Simulation summary

Zr–Cs pair (neutral atoms, isolated), lowest electronic state found, head-on collision, by centre-of-mass energy
functional: scalar-relativistic LDA
remark: not checked against measurements
r_min(E = 1 eV): 2.246 Å
r_min(E = 3 eV): 2.092 Å
r_min(E = 10 eV): 1.852 Å
r_min(E = 30 eV): 1.584 Å
r_min(E = 100 eV): 1.265 Å
r_min(E = 300 eV): 0.975 Å

aqueous [Sn(C3H4N2)(H2O)3]²⁺ ion, distorted seesaw, singlet, ligand bound by 1 ring N, protonated at ring N; ligand, in any protonation state: imidazole
functional: B3LYP-D4/C-PCM with no outer waters
tin–ring nitrogen bond length: 2.252 Å
shortest Sn–O(water) distance: 2.316 Å
largest Sn–O_w bond distance: 2.469 Å

bare RuAl(110), surface Al atom (bonded to 6 Ru and 4 Al, and to C of the adsorbate; level with the adsorbate-free surface's top heavy atom) beside reacted GaMe3 (split into CH3Ga (on Ru), CH3 (on Ru) and CH3 (on Al and Ru)), coverage 1.00 per nm²
functional: r²SCAN on r²SCAN+rVV10 geometries
remark: other products may be lower
Bader atomic charge q(Al) in the electronic ground state: 1.92 e
Bader atomic charge q(Al) in the core-hole final state, hole charge counted: 0.58 e

OH-terminated a-WO3 (4.1 OH/nm²) as a model for tungsten native oxide, reaction HfCp2Cl2 → Hf(C5H5)2Cl* + Cl* (HfCp2Cl2 = dichlorobis(cyclopentadienyl)hafnium), 1.46 nm² cell
functional: r²SCAN+rVV10
remark: one patch of a glass that a learned potential made
Bader charge of the reacting W atom at the transition state: 3.03 e
Bader charge of the reacting O atom at the transition state: -1.08 e
Bader charge of the reacting Hf atom at the transition state: 2.30 e
Bader charge of the reacting Cl atom at the transition state: -0.64 e